Crystal  Case  Theory  q_Bader of the reacting Ru atom at the transition state [e]  q_Bader of the reacting C atom at the transition state [e]  q_Bader of the reacting H atom at the transition state [e]
clean (0001) facet of Ru  reaction Ru(EtCp)2 → C14H17Ru* + H* (by C-H scission; Ru(EtCp)2 = bis(ethylcyclopentadienyl)ruthenium) at a full inhibitor layer of 3-hexyne (bound by hexyne → C6H9* + ½ H2; 3.2 per nm²), less one molecule per cell,, 1.57 nm² surface unit cell  r²SCAN+rVV10  0.12  -0.17  -0.04